Within SG4, YCu7O12 (space group Im-3, no. 204) is found to have an atomic volume of 9.4 Å³/atom. Within mBEEF, BeCdZnSe3 (space group Imm2, no. 44) (uniaxial strain ε = -1.2% along [010]) is found to have a computed band gap of 2.08 eV.